Calculated properties

r2SCAN run on C4H10Cl2N10Zn in C2/c, at 16 GPa finished: hole mass (harmonic mean over directions) = 2.264 m_e
PBEsol run on LiFeO3 in R-3, #148 finished: hole mass (harmonic mean over directions) = 2.627 m_e, largest spin moment on one atom = 2.100 μB
LDA run on K2NiF4-type Ca2GeO4, +1.5% (100) biaxial strain, out-of-plane dimension fixed finished: hole mass (harmonic mean over directions) = 1.254 m_e
rev-vdW-DF2 run on C5P4 in R3c, #161 finished: hole mass (harmonic mean over directions) = 1.256 m_e, shear modulus (Hill average) = 4.25 GPa, Young's modulus (Hill average) = 10.53 GPa, elastic constant C11 = 10.82 GPa, elastic constant C12 = 5.65 GPa
r²SCAN+D3(BJ) run on C4H5BrClN3 in P-1, #2, at a pressure of 1 GPa (remark: doubtful) finished: hole mass (harmonic mean over directions) = 1.439 m_e
mBEEF run on Ba4AsTe2I in I4/mmm, #139 finished: hole mass (harmonic mean over directions) = 0.655 m_e
AK13 run on SrLuCuS2Se in Cmcm, #63 finished: hole mass (harmonic mean over directions) = 0.936 m_e
PBEsol run on Ba3SrGe2O6 in P-3m1, +1% biaxial strain in the (10-10) plane finished: hole mass (harmonic mean over directions) = 0.968 m_e, energy relative to the unstrained cell = 0.888 meV/atom, mean in-plane stress, positive in tension = 0.860 GPa
mTASK run on Pb7Se6Te in C2/m (remark: doubtful) finished: hole mass (harmonic mean over directions) = 0.163 m_e
HSE06 run on delafossite CuGaO2 in R-3m, +2.25% shear strain between [1-100] and [0001] (remark: doubtful) finished: hole mass (harmonic mean over directions) = 2.346 m_e
LAK run on RbY2TlSe4 in P-6m2, #187, +2% (11-20) biaxial strain, out-of-plane dimension fixed finished: hole mass (harmonic mean over directions) = 0.760 m_e
TASK run on Se2S in P1, #1, -3.6% (001) biaxial strain, out-of-plane dimension fixed finished: hole mass (harmonic mean over directions) = 1.521 m_e
PBEsol run on ordered AlP0.4As0.2Sb0.4 in P1, #1 (remark: doubtful: it relaxed to a cell whose proportions differ from the given one's by over 8%) finished: hole mass (harmonic mean over directions) = 0.346 m_e, energy relative to the Imm2 order = -9.258 meV/atom
r2SCAN run on M-type LuTaO4 in C2/c, #15, +1% (001) biaxial strain, out-of-plane dimension fixed finished: hole mass (harmonic mean over directions) = 1.811 m_e, energy relative to the unstrained cell = 1.952 meV/atom, mean in-plane stress, positive in tension = 3.541 GPa
LAK run on ordered Cs0.5Na0.5O in C2/c, #15 finished: hole mass (harmonic mean over directions) = 2.848 m_e
LDA run on CuAu-ordered In0.5Ga0.5P in P-4m2, #115 finished: hole mass (harmonic mean over directions) = 0.129 m_e
PBEsol run on MgZn5S4Te2 in R3 finished: hole mass (harmonic mean over directions) = 0.339 m_e, shear modulus (Hill average) = 26.15 GPa, Young's modulus (Hill average) = 68.93 GPa, elastic constant C11 = 101.1 GPa, elastic constant C12 = 47.98 GPa
LDA run on C4Cl6 in C2/m finished: hole mass (harmonic mean over directions) = 2.458 m_e
r2SCAN run on SrHfPb2O6 in P4mm, #99 (remark: doubtful) finished: hole mass (harmonic mean over directions) = 1.426 m_e
HSE06+D3 run on C4H12F4O2Se2Sn2 in P-1, -2.4% uniaxial strain along [100] (remark: doubtful: the cell may not be fully relaxed) finished: hole mass (harmonic mean over directions) = 2.397 m_e, energy relative to the unstrained cell = 0.355 meV/atom, uniaxial stress, positive in tension = -0.299 GPa
mBJ run on ScAgSe2 in P-3m1, #164, +2.25% (10-10) biaxial strain, out-of-plane dimension fixed finished: hole mass (harmonic mean over directions) = 0.394 m_e
PBEsol run on ordered Ag2Si0.5Ge0.5S3 in Cm, #8, at a pressure of 2 GPa finished: hole mass (harmonic mean over directions) = 0.846 m_e
PBEsol run on Ba2AlNbO6 in Fm-3m, #225, +2% (111) biaxial strain, out-of-plane dimension fixed (remark: doubtful: the result may have an error that comes from the set-up or the analysis) finished: hole mass (harmonic mean over directions) = 1.272 m_e
LDA run on CH7N7O4 in Pc, #7 (remark: doubtful) finished: hole mass (harmonic mean over directions) = 4.371 m_e